Simulation summary

At the PBE level, monoclinic Ta$_2$WC$_3$ (C2/m) shows a computed band gap E$_g$ of 0.00 eV.